Calculated properties

- titanium trialuminide (Al₃Ti) [#139], random vacancies on the Ti sublattice, D0_22 phase, defects on 48% of Ti sites, or 12.0 per 100 total sites: r²SCAN on PBEsol geometries (remark: many defects may have changed form on relaxing; a cell changed shape, which a film might not allow) rough share of the projected density of states at the Fermi level (on Ti) 69 %, rough share of the projected density of states at the Fermi level (on Al) 31 %
- amorphous In-Ga-Zn-O (In:Ga:Zn = 2:1:1), O atom (bonded to 1 In, 1 Ga and 1 Zn; 2.76 Å from the defect) at an O vacancy (charge 0; the missing O was bonded to 2 In, 1 Ga and 1 Zn; nearest metals Ga at 1.7 Å, In at 2.0 Å, In at 2.2 Å, Zn at 2.2 Å and Zn at 3.1 Å): HSE06 on r²SCAN geometries (remark: such values missed their lab check; a learned potential made the glass; it may ionize in a larger cell) quadrupole coupling C_Q of ¹⁷O 5.37 MHz
- gaseous SiH(NMe2)3, name: tris(dimethylamino)silane (3DMAS): PBE0-D3(BJ)//ωB97X-D3(BJ) (remark: not checked against measurements) vertical ionization energy 7.39 eV, adiabatic ionization energy 7.11 eV
- ruthenium (Ru) [#194], In substituting for Ru at the (101̄2) coherent twin boundary: PBEsol on r²SCAN geometries (remark: not checked against measurements; the reference site may not be converged) segregation energy (on the tighter site in the fault plane, negative if bound) 0.070 eV, segregation energy (on the lowest site near the fault, negative if bound) -0.615 eV
- unsupported (001) nanosheet comprising 4 cationic layers of orthorhombic Pca21-ZrO₂, polar axis along c, clean surfaces, labeled by the as-cut polarization: r²SCAN+rVV10 (remark: not checked against measurements) energy of the crystal that it was cut from relative to the bulk monoclinic (P21/c) phase 34.8 meV per cation
- amorphous SiO2 with 4.1 Si-CH3 per nm², etch step (*O)3Si(CH3) + HF(g) + H2O(g) → (*O)3SiF + CH4(g) + H2O(g) (HF replacing CH3, with H2O as the proton's relay), at the Si that starts bonded to O at 1.61, O at 1.64, O at 1.66 and C at 1.84 Å, whose 1.84 Å bond breaks, 1.45 nm² cell: HSE06-D3(BJ)//r²SCAN+rVV10 with a CCSD(T) cluster correction (remark: not checked against measurements; one patch of a glass that a learned potential made; one site of one small amorphous model) co-adsorption energy of both molecules before reaction (negative if bound) -0.84 eV
- adsorbate-free Pt(111), one impact of a neutral 6.8 eV Xe atom, incident angle 45° (0° = normal), undeflected path 0.70 Å from one Pt and 1.57 Å from a second, both in the topmost layer, sample at 0 K, frame with the highest force on the projectile: r²SCAN+rVV10 on r²SCAN geometries (remark: not checked against measurements; one trajectory, not a mean) potential energy (relative to the slab at rest and the projectile far away) 3.05 eV
- BHCl adsorbed on Ir(111): rev-vdW-DF2 net Bader charge on the adsorbate 0.06 e, work function change on adsorption (one adsorbate per 1.03 nm²) -0.09 eV, highest harmonic wavenumber of the adsorbate 2502 cm-1
- first-order saddle point on the gas-phase ligand-exchange pathway from RhF₆ + AlCl₃ to RhClF₅ + AlCl₂F, quartet path, step 1 of 2: ωB97X-D3(BJ) Al-F distance (bond that the reaction forms) 1.74 Å, Al-F Mayer bond order (bond that the reaction forms) 0.81
- MoO/MoSi₂(101̄1) (hexagonal phase, Si termination): rev-vdW-DF2 net Bader charge on the adsorbate -0.86 e, work function change on adsorption (one adsorbate per 1.07 nm²) -0.33 eV, highest harmonic wavenumber of the adsorbate 611 cm-1
- Al_Ti defect 3.8 Å beneath the Si/Ti-terminated (0001) surface of Ti₅Si₃: r²SCAN+rVV10 on rescaled rev-vdW-DF2 geometries (remark: the same calculation in rev-vdW-DF2 missed its lab check on pure metals; the slab may have a lower magnetic state; not fully relaxed) substitution energy (Al taken from solid Al, Ti returned to solid Ti) 1.11 eV
- cassiterite (tin dioxide), C_Sn, neutral charge state, relaxed off-site C, interstitial-vacancy-like configuration: r2SCAN meta-GGA distance from C to O (the 2 nearest O among the neighbors of C and of its starting site) 1.29 Å, stretching force constant between C and O (the 2 nearest O among the neighbors of C and of its starting site) 30.2 eV/Å², distance from C to O (the 3rd nearest O among the neighbors of C and of its starting site) 1.31 Å, stretching force constant between C and O (the 3rd nearest O among the neighbors of C and of its starting site) 25.9 eV/Å², distance from C to O (the 4th to 5th nearest O among the neighbors of C and of its starting site) 2.90 Å, stretching force constant between C and O (the 4th to 5th nearest O among the neighbors of C and of its starting site) -0.7 eV/Å²